Computed values

At the r²SCAN level, MoZnSr2O6 in #14 shows a density-of-states mass of conduction electrons of 3.6 m_0, a N_c at 300 K of 1.7e+20 per cm³, a spacing of the two lowest CBs of 0.00 eV, a m_h of 1.1 m_0, a hole density-of-states effective mass of 4.0 m_0 and a N_v at 300 K of 2e+20 per cm³. At the r²SCAN level, Ti2PuNa3S6 in #12 shows a calculated band gap in the semiconducting spin channel of 2.17 eV.